{"formula": "Cs2PtO2", "sg": "Immm", "case": "spin polarization neglected", "xc": "r2SCAN", "density ρ [g/cm³]": 7.97, "E_coh [eV/atom]": 3.63}
{"formula": "ordered Sr0.5Ca0.5MnO3", "sg": "Pmn21", "xc": "PBEsol", "density ρ [g/cm³]": 5.32}